First-principles data

## C₂N₂Pt [Cm]
r²SCAN results
formation energy from the elements: 0.21 eV/atom

## Ba₄NaNb₃O₁₂ [R3m]
r²SCAN results
formation energy from the elements: -3.10 eV/atom

## Co3RhGe4 [R3]
r²SCAN results
formation energy from the elements: -0.11 eV/atom

## AlNa₂S₄Tl [I4̄]
HSE results
formation energy from the elements: -1.00 eV/atom

## Ac₂MgTl [Fm3̄m]
GGA-PBE results
formation energy from the elements: -0.23 eV/atom

## Na2InPb [Pmmm]
GGA-PBEsol results
formation energy from the elements: -0.12 eV/atom

## SiSe₂ (silicon diselenide) [R3]
r²SCAN results
formation energy from the elements: -0.49 eV/atom
experimental value: SiSe2 (phase not stated): formation enthalpy = -0.6136 eV/atom (single crystal, 298.15 K, fluorine combustion calorimetry)

## Br₅Ge₂K [I4/mcm]
r2SCAN+rVV10 results
formation energy from the elements: -0.94 eV/atom

## LuOI (lutetium oxyiodide) [P4/nmm]
vdW-DF3-opt2 results
formation energy from the elements: -2.76 eV/atom

## B₂InMg₂ [P6₃/mmc]
r²SCAN results
formation energy from the elements: -0.14 eV/atom

## CaSiF₆ (calcium hexafluorosilicate) [R3m]
r²SCAN results
formation energy from the elements: -3.67 eV/atom
experimental value: CaSiF6 (tetragonal): formation enthalpy = -2824 kJ/mol, or -3.659 eV/atom (298.15 K)

## AlCY [Cmcm]
r²SCAN results
formation energy from the elements: -0.33 eV/atom